[TASK] Ga_Si near the Si3N4/Al0.25Ga0.75N polar-face interfaces, 2.8 Å into the amorphous Si3N4 from interface 2, the N face, (000-1), of Al0.25Ga0.75N against Si3N4, at a site bonded to 4 N (remark: one site in one model; involves a charge at which the stack's own anions bond to each other; not converged with the cell's size; the same calculation in HSE06 missed its lab check): trap energy E_T − E_V for the +1/-1 transition, with respect to the Al0.25Ga0.75N valence band = 1.25 eV
[HISS] zircon-type HfSiO4, Mn_{Hf}, net magnetization 3 μB (q = 0), 4 μB (q = -1) (remark: such values missed their lab check): vertical PL energy, conduction band electron captured by the defect at q = 0 = 5.23 eV, vertical defect-to-conduction-band transition energy, initial charge -1 = 8.04 eV, vertical photoluminescence energy for hole capture at charge -1 = 0.17 eV, Franck-Condon photoionization energy for hole release from charge 0 = 2.97 eV
[G0W0@ωB97X-D3(BJ)//ωB97X-D3(BJ)] gaseous Ti(OtBu)4, name: tetrakis(tert-butoxo)titanium (remark: not checked against measurements): negative of the energy of occupied level 13 relative to vacuum, counted from the highest, degenerate levels grouped = 15.2 eV, negative of the energy of occupied level 14 relative to vacuum, counted from the highest, degenerate levels grouped = 15.7 eV, negative of the energy of occupied level 15 relative to vacuum, counted from the highest, degenerate levels grouped = 18.0 eV, negative of the energy of occupied level 16 relative to vacuum, counted from the highest, degenerate levels grouped = 18.3 eV, negative of the energy of occupied level 17 relative to vacuum, counted from the highest, degenerate levels grouped = 22.3 eV, negative of the energy of occupied level 18 relative to vacuum, counted from the highest, degenerate levels grouped = 24.5 eV
[r²SCAN on HSE06 geometries] 4H-SiC (No. 186), Rh_{i}, 4H polytype, charge +2, spin 1/2, about Cs symmetry, nucleus: Rh with 6 C at 2.16 to 2.32 Å and 5 Si at 2.16 to 2.63 Å, part of the defect and with the most spin (remark: transition-metal guests' couplings missed their lab check; the orbital term is left out, and may be large): ¹⁰³Rh isotropic hyperfine coupling constant A_iso = 48.5 MHz, anisotropic ¹⁰³Rh hyperfine constant b (A∥ = a + 2b) = -16.4 MHz
[ωB97M-V/SMD//B3LYP-D4 with no outer waters] aqueous conversion of [WO2(C6H4NO2)(OH)2]⁻ (distorted octahedral, singlet, ligand bound by 1 carboxyl O and 1 ring N) to [WO3(C6H4NO2)(H2O)]⁻ (octahedral, singlet, ligand bound by 1 carboxyl O and 1 ring N), balanced by liquid water; ligand, in any protonation state: picolinate (remark: not checked against measurements): standard free energy change ΔG° at 25 °C = 13.2 kJ mol⁻¹
[PBEsol on rescaled r²SCAN geometries] Ni2Al3 (P-3m1), F migration by the interstitial mechanism (remark: not checked against measurements; one hop wasn't confirmed by a DFT saddle, so a barrier may be higher; reaching this path from the most stable site may cost more): classical energy barrier to three-dimensional migration (no ZPE) = 3.31 eV, migration energy E_m for three-dimensional diffusion including r2SCAN ZPE = 3.30 eV
[r2SCAN] zinc-blende CdTe (No. 216), (V_{Cd}–V_{Cd}) defect complex, q = -2: Bader charge on a single Cd atom at 7.4 Å from the defect centre = 0.57 e
[r2SCAN] MoSi2 (No. 139), freestanding 1.17 nm (001) film, atomic layers: 9, termination: Si on Mo (both surfaces), as-cut outer layer spacing: 1.29 Å, adsorbate: N (ordered, top surface), coverage: 9.7 atoms/nm², temperature: 300 K, current direction: [010] (remark: not checked against measurements): Sharvin conductance per unit width with E_F shifted by -0.2 eV = 3.48 G₀/nm, Sharvin conductance per unit width with E_F shifted by -0.1 eV = 4.08 G₀/nm, Sharvin conductance per unit width with E_F shifted by +0.1 eV = 5.88 G₀/nm, Sharvin conductance per unit width with E_F shifted by +0.2 eV = 6.62 G₀/nm
[r2SCAN] amorphous Ga-Zn mixed oxide with a molar Ga-to-Zn ratio of 2:1, Ga atom (bonded to 5 O; 2.49 Å from the defect) at interstitial H (charge -1; as H on metal; nearest metals Ga at 1.5 Å, Zn at 2.4 Å, Ga at 2.5 Å, Ga at 2.9 Å and Ga at 3.3 Å) (remark: such values missed their lab check; a learned potential made the glass; usually not the lowest form at this charge): ⁷¹Ga C_Q = 21.7 MHz, asymmetry η_Q of the quadrupole coupling tensor = 0.66
[r2SCAN] amorphous In-Ga mixed oxide with a molar In-to-Ga ratio of 1:1, O atom (bonded to 2 In and 2 Ga; 2.72 Å from the defect) at an O vacancy holding two H (charge +2; as one H on metal and a hydroxyl; the missing O was bonded to 3 Ga; nearest metals Ga at 1.9 Å, Ga at 2.0 Å, Ga at 2.4 Å, In at 3.3 Å and Ga at 3.3 Å) (remark: such values missed their lab check; a learned potential made the glass): electric quadrupole coupling constant C_Q of the O-17 nucleus = 3.83 MHz, asymmetry η_Q of the quadrupole coupling tensor = 0.45
[HSE06] hexagonal GaN, (Cd_{Ga}–Ge_{Ga}) defect complex, charge +1, spin 1/2, about C1 symmetry, nucleus: N with 3 Ga at 1.90 to 1.93 Å and 1 Cd at 2.13 Å, 3.54 Å from the atom with the most spin: atomic p spin population ρ_p (PAW sphere) = 0.051 electrons
[rev-vdW-DF2] elementary step CHCCCHCHO* + O* → CHCCCHCO* + OH* on Ir(100) (remark: not checked against measurements): reaction energy for separately adsorbed reactants and products = -0.33 eV
[r²SCAN on r²SCAN+rVV10 geometries] amorphous Y2O3, reaction Y-O + NH3 → Y-NH2 + H-O of one molecule with one Y-O bond, at one 2.19 Å bond picked for a low transition state, with the attacked Y bonded to 6 O, and the leaving O to 3 Y at angles of 113° and 124° to the bond (remark: the same calculation in r2SCAN+rVV10 missed its lab check on reaction energies; a learned potential made the glass; other bonds change too; the search is unsure in glasses with a metal; the attacked bond doesn't fully break; includes a lasting rearrangement of the glass): overall reaction energy from the free gas molecule and guest-free glass to the product (negative if downhill) = -0.13 eV
[r²SCAN+rVV10//rev-vdW-DF2] reaction Si2H6* + Cl* → SiH3SiH2* + HCl* on Si-terminated CoSi2(111) precovered with 9.0 Cl per nm², 1.12 nm² surface supercell (remark: the same calculation in rev-vdW-DF2 missed its lab check on clean surfaces' barriers; the surface itself rearranges; the layer rearranges into a higher form than its reference, and a lower one may exist; an adsorbed state may be short-lived; the barrier may be too high, as the path starts above the reactants' lowest state; may include a further rebuilding of the surface): E_a,rev (from separately adsorbed products) = 2.08 eV
[PW6B95-D3(BJ)//ωB97X-D3(BJ)] reactant complex of the gas-phase addition Nb((CH3)3CN)(N(CH3)2)3 + CH3OH → Nb((CH3)3CNH)(N(CH3)2)3(CH3O), calculated as a singlet (remark: not checked against measurements): H_rel (298 K, separated reactants as zero) = -26.6 kJ mol⁻¹
[HSE06] monoclinic HfO2 (P21/c), Ir on Hf's site, charge 0, spin 1/2, about C1 symmetry, nucleus: O with 1 Ir at 2.09 Å and 3 Hf at 2.17 to 2.29 Å, 2.09 Å from the atom with the most spin: isotropic ¹⁷O hyperfine constant A_iso = -12.4 MHz, anisotropic ¹⁷O hyperfine coupling constant b (A∥ = a + 2b) = -7.15 MHz, nuclear quadrupole coupling constant of ¹⁷O = -4.18 MHz, asymmetry of the EFG tensor = 0.29, atomic spin population (Voronoi partitioning) = 0.040 electrons, PAW-sphere s spin population of the atom = 0.002 electrons
[LAK with a full core hole on r²SCAN geometries] amorphous In-Zn mixed oxide with a molar In-to-Zn ratio of 1:3, O atom (neighbours Zn at 1.93 Å (which has 4 O), Zn at 1.98 Å (4 O), Zn at 2.03 Å (4 O), In at 2.25 Å (5 O)), sample 7, generated by quenching, no defect introduced, smeared by 1 eV, energy axis anchored to the peak position measured for ZnO (remark: such values missed their lab check; a learned potential made the glass): energy position of peak 5 of 5 in the O K-edge X-ray absorption near-edge structure = 547.2 eV
[r²SCAN-D4//rev-vdW-DF2] solid Gd(bipy)(C6H9O2)3 (C6H9O2 has SMILES CCC(=O)C=C(C)[O-]), molecular crystal, space group P21/c, Z = 4 in the primitive cell, hypothetical structure based on the Er analogue (remark: the same calculation in rev-vdW-DF2 missed its lab check on differences between like compounds): electronic energy change on sublimation (no vibrational terms) = 201.8 kJ mol⁻¹, Δ_subH at 298 K (approximated by static Δ_subE − 2RT) = 196.9 kJ mol⁻¹, dispersion component (D4) of the static energy of sublimation = 117.0 kJ mol⁻¹
[PBEsol on HSE06 geometries] diamond cubic Si, substitutional Au atom adjacent to a vanadium interstitial, charge -1, spin 3/2, about C3v symmetry, nucleus: Si with 4 Si at 2.34 to 2.36 Å, 5.97 Å from the atom with the most spin, mean of 3 alike (remark: sensitive to the k-mesh; the isotropic part lacks core polarization): isotropic ²⁹Si hyperfine parameter A_iso = -6.52 MHz, anisotropic part b of the silicon-29 hyperfine interaction (where A∥ = a + 2b) = -0.54 MHz
[HSE06] As dangling-bond defect (Ga2In back-bonded) in the near-interface region of the Al2O3/In0.5Ga0.5As(110) stack, 1.1 Å into the In0.5Ga0.5As from interface 2, the lower (110) face of In0.5Ga0.5As against Al2O3, total charge -1, reaction: As-H + H in a bond of the channel → bare As + H2 (remark: one path at one site in one model; the bonds that change differ from those named; the products have a lower arrangement; not checked against measurements): energy of the final state relative to the neutral dangling bond alone, H2 in the gas and an electron at the conduction edge of In0.5Ga0.5As = 0.49 eV
[optB88-vdW on rev-vdW-DF2 geometries] adsorbate-free Ag(111) surface, ordered monolayer of the phosphonic acid C11H25O3P (R-PO(OH)2 → RPO3H* + ½ H2, R = undecyl), 4.63 molecules per square nanometre, with 1 in the computational cell (remark: this kind of calculation missed its lab check; such changes were mostly too negative; noisy by about 0.05 eV): work-function modification Δϕ due to the coating = -0.72 eV
[r²SCAN-D4/SMD//B3LYP-D4 with no outer waters] the aqueous equilibrium [Ge(OH)6]²⁻ + C3H6O3 ⇌ [Ge(C3H4O3)(OH)4]²⁻ + 2 H2O, ligand, in any protonation state: L-lactate (remark: not checked against measurements, and ωB97M-V/SMD's mean absolute error on binding constants is 9.3 log units): base-10 logarithm of the equilibrium constant at 25 °C = 14.3
[r2SCAN] amorphous In-Ga-Zn oxide (In:Ga:Zn = 2:1:2), Ga atom (bonded to 4 O; to 5 O without the defect; 3.35 Å from the defect) at an O vacancy with one H 3.2 Å away (charge -1; as H on metal; the missing O was bonded to 1 In, 1 Ga and 2 Zn; the metals nearest to the vacant site are Ga at 1.5 Å, In at 1.9 Å, Zn at 2.2 Å, In at 3.0 Å and In at 3.6 Å) (remark: not checked against measurements; a learned potential made the glass; metals trap two of the electrons, and in HSE06 such forms are almost never as stable as charge +1; without the cell's charged background, about 0.2 eV higher per unit of positive charge; with the core hole its sign may differ): Ga 1s binding energy shift in the initial-state approximation, relative to the Ga mean in the pristine film = 0.35 eV, initial-state Ga 1s core-level binding energy shift relative to the same atom in the defect-free structure = 0.09 eV
[transition-state theory with Eckart tunneling on ωB97M-V//ωB97X-D3(BJ)] gas-phase conversion of VOCl3 to VO(SiCl3)Cl2 via silylation by SiHCl3 with release of HCl (remark: not checked against measurements): common logarithm of the high-pressure limiting rate coefficient in cm³ molecule⁻¹ s⁻¹ at 100 °C = -38.8, common logarithm of the high-pressure limiting rate coefficient in cm³ molecule⁻¹ s⁻¹ at 200 °C = -33.7, common logarithm of the high-pressure limiting rate coefficient in cm³ molecule⁻¹ s⁻¹ at 300 °C = -30.3, common logarithm of the high-pressure limiting rate coefficient in cm³ molecule⁻¹ s⁻¹ at 400 °C = -27.9
[r²SCAN+rVV10] vacancy-containing HfO2, antipolar o-phase (Pbca), 3.12% of O lattice sites unoccupied without compensation, sharing the in-plane lattice of the polar phase's (111) film at +2% biaxial strain, in the orientation where its own energy is lowest, Hf32O62 computational cell (remark: not checked against measurements): shortest edge length of the pseudo-cubic unit cell = 5.046 Å, intermediate pseudo-cubic cell parameter = 5.066 Å, longest pseudocubic lattice parameter = 5.266 Å
[TASK on r²SCAN geometries] Zn2SnO4 (P4122) doped with Hf on 3.12% of the Zn sites (7.7×10²⁰ cm⁻³), ordered array of neutral impurities, 6 nearest-neighbor O, pure host's r2SCAN lattice, spin-orbit coupling neglected (remark: the same calculation in HSE06 missed its lab check): theoretical dopant-induced band-gap change ΔE_g between host-derived band edges = -0.084 eV
[rev-vdW-DF2] a bilayer of MoSSe (Se-Mo-S from the bottom) on MoSSe (S-Mo-Se from the bottom) in AbA BcB stacking, at +4% biaxial strain, sites lettered from the bottom, anions in capitals (remark: not checked against measurements): VBM energy with the top-side vacuum level set to zero = -5.854 eV, CBM energy referenced to the top-surface vacuum level = -5.207 eV
[RPBE//r²SCAN+rVV10] α-cristobalite SiO2(101) with a single-silanol surface concentration of 4.9 × 10¹⁴ cm⁻², reaction O-SiH2Me* + O → O-SiH2(CH2)* + OH (hydrogen abstraction by a radical; following O-H* + SiH3Me → O-SiH2Me* + H2; the grafted Si is bonded to one O of the surface), 1.63 nm² surface cell (remark: not checked against measurements): net energy change from isolated reactants to isolated products = -0.13 eV
[harmonic transition-state theory on optB88-vdW//rev-vdW-DF2] reaction IrCl(CO)3* + Si* → Ir(CO)3* + SiCl* on Si-terminated IrSi(011) (axes b < a < c) precovered with 7.6 Si per nm², 1.57 nm² surface supercell (remark: the same calculation in rev-vdW-DF2 missed its lab check on clean surfaces' barriers; an adsorbed state may be short-lived; it may split as it lands; the path may rise further; only an estimate, as no saddle converged; may be too fast, as any rise to the separated fragments isn't counted): log₁₀(k_1/s⁻¹), forward step, per site with θ = 1 for each adsorbed reactant, T = 200 °C = 3.8, log₁₀(k_1/s⁻¹), forward step, per site with θ = 1 for each adsorbed reactant, T = 300 °C = 5.3, log₁₀(k_1/s⁻¹), forward step, per site with θ = 1 for each adsorbed reactant, T = 400 °C = 6.4
[RPBE on r²SCAN geometries] TiTaN2 (I41/amd), Zn migration by the interstitial mechanism, an ordered alloy (remark: not checked against measurements): diffusion barrier along [100] = 0.62 eV, migration barrier in all three dimensions = 0.74 eV, solution energy at the highest saddle point, relative to bulk Zn = 9.41 eV
[HSE06 on r²SCAN+rVV10 geometries] rock salt GaN with Be on 4.17% of the cation sites and Ti on 4.17% of the cation sites, stress-free, one quasi-random Ga44Be2Ti2N48 cell (remark: not checked against measurements): valence-band-edge shift from the wurtzite phase, referenced to the anions = 0.13 eV, conduction band minimum relative to that of the wurtzite phase, anion-aligned = -1.11 eV
[harmonic transition-state theory on rev-vdW-DF2] the reaction SiH(CH3)3* → Si(CH3)3* + H* on Ru(0001) precovered with 1.3 hfac per nm², 1.59 nm² cell, hfac: hexafluoroacetylacetonate (remark: this method missed its lab check on clean surfaces' barriers; an adsorbed state may be short-lived; it may split as it lands; no saddle was found on the path; may be too fast, as any rise to the separated fragments isn't counted): base-10 logarithm of the forward reaction rate constant in s⁻¹ at 200 °C = 12.8, base-10 logarithm of the forward reaction rate constant in s⁻¹ at 300 °C = 12.9, base-10 logarithm of the forward reaction rate constant in s⁻¹ at 400 °C = 12.9